Crystal  Symmetry  Method  Directionally averaged hole effective mass (harmonic mean) [m_e]  G$_{Hill}$ [GPa]  VRH-averaged elastic modulus E [GPa]  Highest zone-center phonon frequency of the computed cell [1/cm]  Enthalpy of mixing ΔH$_{mix}$ from the I-4m2 end members Zn$_{3}$Se$_{2}$Te and Zn$_{3}$Se$_{2}$S [meV atom⁻¹]  Poisson's ratio (Voigt–Reuss–Hill average)
Zn$_{6}$Se$_{4}$TeS  C222, No. 21  PBEsol  0.252  28.46  74.11  293.5  3.361  0.302